According to ωB97X-D3(BJ), the reactant complex of the gas-phase ligand exchange ScBr3 + Ga(CH3)3 → Sc(CH3)Br2 + Ga(CH3)2Br (singlet) has a d(Sc–Br) for the bond broken by the reaction of 2.43 Å, a Mayer bond order of the Sc–Br bond broken in the reaction of 1.07, a d(Ga–C) for the bond broken by the reaction of 2.02 Å, a Mayer bond order of the Ga–C bond broken in the reaction of 0.86, a Sc-C bond distance (bond that forms during the reaction) of 2.41 Å and a Mayer bond order for the scandium–carbon bond established in the course of the reaction of 0.48.